optB86b-vdW on r2SCAN geometries run on cubic hafnium carbide (HfC) (Fm-3m), point defect Cd_Hf, element-rich limits at μi = μi(pure element) or where a vacancy formation energy reaches zero, other compounds neglected (remark: not checked against measurements) finished: solution energy of Cd under Hf-rich conditions, relative to bulk Cd = 6.52 eV, solution energy of Cd under C-rich conditions, relative to bulk Cd = 5.10 eV
RPBE on r2SCAN geometries run on hexagonal molybdenum carbide (MoC) (P-6m2), point defect Na_Mo, element-rich limits at μi = μi(pure element) or where a vacancy formation energy reaches zero, other compounds neglected (remark: not checked against measurements) finished: solution energy of Na under Mo-rich conditions, relative to bulk Na = 5.78 eV, solution energy of Na under C-rich conditions, relative to bulk Na = 5.41 eV
RPBE on r2SCAN geometries run on tetragonal tungsten silicide (WSi2) (I4/mmm), point defect Rh_i (remark: not checked against measurements; may not be converged with the cell's size) finished: heat of solution of Rh from bulk rhodium = 3.53 eV
RPBE on r2SCAN geometries run on orthorhombic titanium silicide (TiSi2) (Fddd), point defect Be_Ti, element-rich limits at μi = μi(pure element) or where a vacancy formation energy reaches zero, other compounds neglected (remark: not checked against measurements) finished: solution energy of Be under Ti-rich conditions, relative to bulk Be = 3.66 eV, solution energy of Be under Si-rich conditions, relative to bulk Be = 2.11 eV
r2SCAN on r2SCAN+rVV10 geometries run on amorphous GeSe, one H2 molecule, at one cell's lowest site, centred 3.35 Å from the nearest atom of the undisturbed glass, closest contact H to Se 3.09 Å (remark: not checked against measurements; a learned potential made the glass) finished: insertion energy (from the gas phase, negative when bound) = -0.02 eV
PBEsol on r2SCAN geometries run on hexagonal vanadium nitride (VN) (P-6m2), point defect In_N (remark: not checked against measurements; a structure wasn't relaxed in its final electronic state) finished: defect formation energy of dissolved In, chemical potentials set by bulk In and N2 = 13.47 eV
RPBE on r2SCAN geometries run on trigonal vanadium nitride (V2N) (P-31m), point defect Fe_N, most stable of the symmetry-inequivalent sites, chemical-potential limits from the pure elements or the onset of spontaneous vacancies, other compounds neglected (remark: not checked against measurements) finished: solution energy of Fe under V-rich conditions, relative to bulk Fe = 2.27 eV, solution energy of Fe under N-rich conditions, relative to bulk Fe = 4.81 eV
PBEsol on r2SCAN geometries run on orthorhombic molybdenum carbide (Mo2C) (Pbcn), point defect Cd_Mo (remark: not checked against measurements) finished: defect formation energy of dissolved Cd, chemical potentials fixed by bulk Cd and bulk Mo = 2.89 eV
DFT (r2SCAN) run on cubic intermetallic RuAl (Pm-3m), point defect Zr_Al (remark: not checked against measurements) finished: defect formation energy of dissolved Zr, chemical potentials fixed by bulk Zr and bulk Al = -0.01 eV
DFT (r2SCAN) run on tetragonal tantalum nitride (Ta4N5) (I4/m), point defect Mg_Ta (remark: not checked against measurements) finished: defect formation energy of dissolved Mg, chemical potentials fixed by bulk Mg and bulk Ta = -0.14 eV
RPBE on r2SCAN geometries run on tetragonal intermetallic NbAl3 (I4/mmm), point defect K_Nb, element-rich limits at μi = μi(pure element) or where a vacancy formation energy reaches zero, other compounds neglected (remark: not checked against measurements) finished: solution energy of K under Nb-rich conditions, relative to bulk K = 5.47 eV, solution energy of K under Al-rich conditions, relative to bulk K = 3.79 eV
PBEsol on r2SCAN geometries run on interstitial Ru in amorphous TeO2, total charge +1, EF halfway between the band edges, sample mean over cells with the metal at each cell's lowest-energy site (remark: not checked against measurements; a learned potential made the glass) finished: heat of solution relative to bulk Ru = 1.18 eV, formation energy with μ_Ru set to the energy of an isolated Ru atom = -6.59 eV
PBEsol on r2SCAN geometries run on Ta5N6 (P63/mcm), Hf on Ta's site, the lowest of the inequivalent sites (remark: not checked against measurements) finished: defect formation energy of dissolved Hf, chemical potentials fixed by bulk Hf and bulk Ta = -1.71 eV
DFT (r2SCAN) run on an extra Zr atom in amorphous TaC, relaxed from the largest voids, mean over sites (remark: not checked against measurements; a learned potential made the glass; an estimate, as the glass settled further at some sites; the glass settled further at some sites) finished: heat of solution relative to bulk Zr = -1.86 eV
r2SCAN+rVV10 on rescaled r2SCAN geometries run on cubic intermetallic Mo3Al (Pm-3n), V_Mo–B complex, B (neighbours: 11 Mo, 1 Al), one Al shifted to an Mo site, energy incl. vacancy formation, B referenced to its α-rhombohedral phase, removed Mo to the pure element (remark: not checked against measurements) finished: solution energy without ZPE correction = 2.59 eV
DFT (r2SCAN) run on Ti2CN (I41/amd), Be on Ti's site, an ordered alloy (remark: not checked against measurements) finished: defect formation energy of dissolved Be, chemical potentials fixed by bulk Be and bulk Ti = 3.71 eV
r2SCAN+rVV10 on r2SCAN geometries run on interstitial Mg in amorphous Y2O3, total charge +2, EF halfway between the band edges, sample mean over cells with the metal at each cell's lowest-energy site (remark: not checked against measurements; a learned potential made the glass) finished: heat of solution relative to bulk Mg = -3.00 eV, formation energy with μ_Mg set to the energy of an isolated Mg atom = -4.82 eV
RPBE on rescaled r2SCAN geometries run on cubic Pd (Fm-3m), point defect P_i, most favorable position, P 6-fold coordinated by Pd, with respect to P in gaseous P2 (remark: not checked against measurements; run without spin, though r2SCAN would give the crystal moments) finished: solution energy without ZPE correction = -1.87 eV, zero-point-corrected dissolution energy (zero-point term from r²SCAN) = -1.81 eV
r2SCAN+rVV10 on rescaled r2SCAN geometries run on orthorhombic nickel silicide (Ni2Si) (Pnma), point defect S_i, ground-state site, S source: H2S, by-product: H2 (remark: not checked against measurements; the small cell strains the interstitial, raising its energy) finished: solution energy without ZPE correction = 4.55 eV, zero-point-corrected dissolution energy (zero-point term from r²SCAN) = 4.48 eV
DD-PBE0 on r2SCAN geometries run on an extra Zr atom in hydrogenated amorphous silicon carbonitride (SiCN:H) with 39% H, charge +3, Fermi level at mid-gap, mean over cells' lowest sites (remark: not checked against measurements; the glass is a bond-switching model; the glass settled further in some cells) finished: formation energy with μ_Zr set to the energy of an isolated Zr atom = -1.60 eV
RPBE on r2SCAN geometries run on tetragonal molybdenum silicide (MoSi2) (I4/mmm), point defect Os_i (remark: not checked against measurements; may not be converged with the cell's size) finished: heat of solution of Os from bulk osmium = 5.96 eV
PBEsol on r2SCAN geometries run on an extra Co atom in amorphous ZrSiO4, charge 0, mean over cells' lowest sites (remark: not checked against measurements; a learned potential made the glass; an electronic state is unsure) finished: heat of solution relative to bulk Co = 2.31 eV, formation energy with μ_Co set to the energy of an isolated Co atom = -3.51 eV
DFT (r2SCAN) run on OsAl (Pm-3m), Sb on Os's site (remark: not checked against measurements) finished: defect formation energy of dissolved Sb, chemical potentials fixed by bulk Sb and bulk Os = 1.75 eV
PBEsol on r2SCAN geometries run on hexagonal palladium silicide (Pd2Si) (P-62m), point defect Ca_Si, lowest-energy inequivalent site (remark: not checked against measurements) finished: defect formation energy of dissolved Ca, chemical potentials fixed by bulk Ca and bulk Si = 1.35 eV